rev-vdW-DF2 gives the band of the antisymmetric Ge-H stretch of GeH3 bonded to Ge (2 modes per cell) at the reacting site after the step GeH4(g) → GeH3* + H* (at the two atoms of one dimer (bare Si and bare Ge)) on Si(001)-(2×1) slab with the remaining surface sites passivated by hydrogen (cell area 2.4 nm²) (remark: the product may have lower forms) an intensity-weighted harmonic frequency ΣI_iω_i/ΣI_i of 2064 cm⁻¹.
rev-vdW-DF2 gives the band of the C-C stretch of CH bonded to two C and Hf (mixed with the bend of CH bonded to two C and Hf; the 2nd highest in wavenumber of 3 such; 6 modes per cell) at the reacting site after the step O-H* + Hf(MeCp)2Me(OMe) → O-Hf(MeCp)2(OMe)* + CH4 on (101)-oriented alpha-cristobalite SiO₂ with 4.9 Q3 Si-OH surface sites per nm² (cell area 1.6 nm²) (remark: such values missed their lab check in r2SCAN+rVV10; the product may have lower forms) an intensity-weighted harmonic frequency ΣI_iω_i/ΣI_i of 1380 cm⁻¹.
PBEsol at r2SCAN's lattice predicts that C_O-Mg_Hf in monoclinic HfO₂ (space group P2₁/c) (charge +2, at a 3-fold site of O, C1 symmetry, local vibrational mode: the 3rd highest of 3) (remark: its lab check passed, but had no case like this; may lie within the host's longitudinal optical band) has a harmonic vibrational frequency of 808 cm⁻¹.
DFT-PBEsol gives the band of the antisymmetric N-H stretch of weakly hydrogen-bonded NH2 bonded to Si (2 modes per cell) at the reacting site after the step N-MoF5* + N2H4 → N-MoF4(NHNH2)* + HF (earlier: MoF6 binds at N-H and loses F as HF; one surface proton had also moved) on β-Si₃N₄(0001) (NH₂: 6.0 nm⁻², NH: 6.0 nm⁻²) (cell area 1.5 nm²) (remark: such values missed their lab check in r2SCAN+rVV10; the product may have lower forms) an intensity-weighted harmonic frequency ΣI_iω_i/ΣI_i of 3512 cm⁻¹.
rev-vdW-DF2 gives the band of the Ge-H stretch of GeH bonded to three Ge (2 modes per cell) at the reacting site before the step Si2H6(g) → Si2H5* + H* (at two bonded surface atoms (bare Ge and bare Ge)) on otherwise H-saturated Ge(110) surface (cell area 1.4 nm²) an intensity-weighted harmonic frequency ΣI_iω_i/ΣI_i of 1937 cm⁻¹.
rev-vdW-DF2 gives the band of the bend of OH bonded to two Al (the 3rd highest in wavenumber of 4 such; 2 modes per cell) at the reacting site before the step O-H* + O-MoF5* → (O)2MoF4* + HF (earlier: MoF6 binds at O-H and loses F as HF) on α-Al₂O₃(0001) (hydroxylated, bridging OH: 15.3 nm⁻²) (cell area 1.4 nm²) (remark: such values missed their lab check in r2SCAN+rVV10; less sure, as it couples to atoms that were held) an intensity-weighted harmonic frequency ΣI_iω_i/ΣI_i of 776 cm⁻¹.